Calculated properties

PBE+D3(BJ) run on NbWS4 (P-6m2, No. 187), biaxially strained by +1.5% in the (0001) plane finished: volume = 18 Å³/atom
PET-OMAD-S (machine-learned potential) run on Mo3ScN (Pm-3m, No. 221), under 1.5 GPa finished: volume = 14 Å³/atom
DFT (PBE) run on Pb2Mn2PAs (Pmm2, No. 25) finished: volume = 21 Å³/atom
PET-OMat-S (machine-learned potential) run on InGaSb2 (P63mc, No. 186), under 2 GPa finished: volume = 29 Å³/atom